First-principles data

Crystal	Symmetry	System	Functional	S at carrier concentration 1e+18 cm⁻³ and T = 900 K [uV/K]	S at carrier concentration 1e+19 cm⁻³ and T = 900 K [uV/K]	S at carrier concentration 1e+20 cm⁻³ and T = 900 K [uV/K]	S at carrier concentration 1e+21 cm⁻³ and T = 900 K [uV/K]
BaZn$_{3}$V$_{2}$O$_{8}$(OH)$_{2}$	R$\bar{3}$m, no. 166	holes	r2SCAN+SOC	804	605	407	210